DFT results

germanium vacancy near the interface of SiO₂ with the (001) surface of relaxed Si₀.₂₅Ge₀.₇₅, in the Si₀.₂₅Ge₀.₇₅, 9.0 Å away from interface 2, site bonded to 3 germanium and 1 silicon atoms | HSE06 (remark: one site in one model; one charge is only metastable; not converged with the cell's size; this method missed its lab check) | optical (vertical) defect level for charge -2 → -3, referenced to the valence band edge of Si₀.₂₅Ge₀.₇₅: 1.05 eV | reorganization energy in the final charge state, q = -2 → -3: 0.18 eV | optical (vertical) defect level for charge -3 → -2, referenced to the valence band edge of Si₀.₂₅Ge₀.₇₅: 0.76 eV | reorganization energy in the final charge state, q = -3 → -2: 0.11 eV | mass-weighted structural difference between the equilibrium geometries in charge states -2 and -3: 3.2 amu^½ Å